First-principles data

Within DFT (r2SCAN), A15 SnV3 (remark: doubtful: it includes the strain energy of another functional's geometry) is found to have an E_f of -0.1 eV per atom. In the lab, SnV3 (Pm-3n) shows a formation enthalpy of -66.9 kJ/mol (cubic, 298 K).
Within optB88-vdW, tetragonal Ni6CoMn (space group P4/mmm) is found to have a net magnetic moment μ of 1.1 μB per atom.
Within DFT (PBEsol), cubic HgMn3Te4 (space group P-43m) (under 2 GPa pressure) is found to have a V/N of 30 A^3/atom.
rhombohedral HgPbTe2 (space group R3m) was studied in PBE+D3, where its electron band mass equals 0.26 m₀.